Calculated properties

According to PBEsol on rescaled r²SCAN geometries, the B-F pair (interstitial B and F on Cu's site) in Cu (space group Fm-3m) (108-site supercell, 3.49 Å apart, sharing no host neighbours, B beside 6 Cu) (remark: not checked against measurements; the lone B has another site of nearly the same energy; the interaction reaches far, so further shells and periodic images may matter) has an E_b (positive if bound) of 0.133 eV.